Simulation summary

* YTi2O5 (Pmmn, orthorhombic): r2SCAN+U d ln M/d ln V -0.02, modulus of hydrostatic compression 103 GPa
* Fe2SbBr8 (C2/m, monoclinic): r2SCAN+U+rVV10 valence-band separation Ev1 − Ev2 within the VBM spin channel 0.30 eV
* KCe(SO4)2 (P-1, triclinic): r2SCAN+U shifted to the HSE06 gap long-wavelength index of refraction 1.62, high-frequency relative permittivity 2.63, refractive index n (λ = 589 nm) 1.63, long-wavelength birefringence 0.031, birefringence value (Δn) at λ = 589 nm 0.033, reciprocal dispersive power 88
* ScRuPdAl (Pmmm, orthorhombic): r²SCAN electron occupation of the 3p subshell per aluminum atom 2.2, occupied Al 3p band centre relative to EF -3.44 eV
* BaPt2Sn (Pmmn, orthorhombic): r²SCAN shortest Pt–Sn distance 2.71 angstrom, shortest Ba–Pt distance 3.28 angstrom
* BiBO3 (P2/c, monoclinic): r²SCAN electron occupation of the 6s subshell per bismuth atom 1.8, occupied Bi 6s band center relative to the valence band maximum -8.92 eV, electron occupation of the 6p subshell per bismuth atom 1.3, occupied Bi 6p band center relative to the valence band maximum -4.92 eV, electron occupation of the 2p subshell per boron atom 1.0, occupied B 2p band center relative to the valence band maximum -5.35 eV
* Ba3IrO6 (Fm-3m): r²SCAN E_hull 47 meV atom⁻¹, energy of cohesion 5.21 eV/atom, ρ 6.82 g/cm^3, ΔEf with SOC -2.187 eV/atom
* C12H8ClN3OS (P-1, triclinic): r2SCAN+rVV10 S quadrupolar coupling magnitude 36.8 MHz, maximum sulfur nuclear quadrupole resonance (NQR) frequency 18.9 MHz, chlorine electric field gradient (Vzz) 34.8 ×10²¹ V/m², EFG asymmetry (Cl) 0.15, Cl quadrupolar coupling magnitude 68.8 MHz, maximum chlorine nuclear quadrupole resonance (NQR) frequency 34.5 MHz
* BaPd2Ag (R-3m, rhombohedral): r²SCAN CIE L* 71, CIE a* 5, color parameter b* -1, CIELAB chroma C* 5
* AgCu3F6 (C2/m): r²SCAN total magnetic moment per atom 0.20 Bohr magnetons per atom
* Rh6Al5Si (Immm, orthorhombic): r²SCAN ε2 at 3 eV excluding the intraband (Drude) term 11, ε2 at 5 eV excluding the intraband (Drude) term 5.2
* cubic Cu3B7O13Br boracite: r2SCAN+U heat of formation -2.18 eV/atom
* BaCu4F12 (Im-3m, cubic): r²SCAN barium electric field gradient (Vzz) 2.81 ×10²¹ V/m², EFG asymmetry (Ba) 0.00, Ba quadrupolar coupling magnitude 16.0 MHz, maximum barium nuclear quadrupole resonance (NQR) frequency 8.01 MHz, copper electric field gradient (Vzz) -14.2 ×10²¹ V/m², EFG asymmetry (Cu) 0.03
* LiAgC2 (P-6m2, hexagonal): r²SCAN C11 36.9 GPa, C12 21.1 GPa, C13 3.6 GPa, C33 412 GPa, C44 3.1 GPa
* NaGaBr2 (P4/mmm): r2SCAN+rVV10 calculated direct band gap 1.47 eV
* NbRhPdCu (I-4m2, tetragonal): r²SCAN CIE L* 80, CIE a* 3, color parameter b* 1, CIELAB chroma C* 3
* FrAlTe2 (C2/c): r2SCAN+rVV10 cell volume per atom 41.2 Å³ per atom
* Zr3ZnAl (Cmcm): r²SCAN average Zn Bader charge -0.97 e, average Al Bader charge -1.16 e
* FeRhIrZn (F-43m): r²SCAN density of states at the Fermi level with spin-orbit coupling 0.34 per eV per atom, cohesive energy per atom with spin-orbit coupling (SOC) 4.75 eV/atom
* PdCr3S6 (R-3, rhombohedral): r²SCAN (remark: elastically unstable) ρ 4.28 g/cm^3
* FrAl5S8 (C2/m, monoclinic): r2SCAN shifted to the HSE06 gap direct absorption onset at α = 1 μm⁻¹ 3.57 eV, calculated absorption threshold measured from the band-gap energy 0.67 eV, direct absorption onset at α = 10 μm⁻¹ 4.05 eV, direct contribution to the absorption coefficient at 589 nm 0.00 per μm, maximum theoretical PV efficiency for a 0.5-micrometer-thick absorber (direct absorption only) 1.0 %
* La2Pd3AuAs4 (P-4m2, tetragonal): r²SCAN ε2 at 3 eV excluding the intraband (Drude) term 12, ε2 at 5 eV excluding the intraband (Drude) term 7.5
* Ag2Fe(BO3)2 (P-1, triclinic): r2SCAN+U Pugh's ratio B/G 2.90, longitudinal wave speed cL 5.74 km s⁻¹, transverse elastic wave velocity vt 2.79 km s⁻¹, average acoustic velocity 3.13 km s⁻¹, Debye temp. 423 K, minimum lattice thermal conductivity 1.3 W m-1 K-1
* ZnAl2Se4 (I-4): r²SCAN average volume of zinc atoms by Bader partitioning 14.7 Å^3, average volume of aluminum atoms by Bader partitioning 6.3 Å^3, average volume of selenium atoms by Bader partitioning 35.5 Å^3
* MgHfRhZn (F-43m, cubic): r²SCAN reflectance dip wavelength 600 nm, reflectance at the dip 30 %
* V5MoAl2 (P-4m2, tetragonal): r²SCAN ε2 at 0.5 eV excluding the intraband (Drude) term 100, ε2 at 0.75 eV excluding the intraband (Drude) term 57, ε2 at 1 eV excluding the intraband (Drude) term 48, ε2 at 1.25 eV excluding the intraband (Drude) term 39, ε2 at 1.5 eV excluding the intraband (Drude) term 38, ε2 at 2 eV excluding the intraband (Drude) term 30
* ZrNiP (P63/mmc): r²SCAN DOS(EF) 0.56 per eV per atom
* ordered Ba0.5Sr0.5MgBi2 (I4mm, tetragonal): r2SCAN+rVV10 DOS(EF) 0.19 per eV per atom
* PrAu3Al7 (R-3c, rhombohedral): r²SCAN DOS(EF) 0.18 per eV per atom
* Tl2W2O7 (P2_1/c, monoclinic): r²SCAN electron occupation of the 2p subshell per oxygen atom 4.8, occupied O 2p band center relative to the valence band maximum -3.02 eV
* Na5FeO4 (Pbca): r2SCAN+U shifted to the HSE06 gap direct absorption onset at α = 1 μm⁻¹ 3.51 eV, calculated absorption threshold measured from the band-gap energy 0.05 eV, direct absorption onset at α = 10 μm⁻¹ 4.68 eV, direct contribution to the absorption coefficient at 589 nm 0.00 per μm, maximum theoretical PV efficiency for a 0.5-micrometer-thick absorber (direct absorption only) 1.2 %
* Rb2TiF8 (C2/m, monoclinic): r²SCAN hole effective mass along the a axis 7.7 m_e, hole effective mass along the b axis 8.5 m_e, hole effective mass mh* normal to the (001) plane 43 m_e